{"compound": "hydroxyl-covered monoclinic ZrO2(-111) with a bridging OH density of 4.5 × 10¹⁴ cm⁻²", "system": "Al atom (bonded to 3 Cl, and to 2 O of the surface) of intact adsorbed AlCl3, areal coverage of 0.75 per square nanometer", "method": "r2SCAN on r2SCAN+rVV10 geometries", "remark": "a bond of the surface opens", "ground-state q_Bader(Al) [e]": 2.45, "q_Bader(Al) with the core hole (hole charge included) [e]": 2.69, "Bader electron gain ΔN of the adsorbate in response to core ionization (overestimates the transferred charge)": 0.30}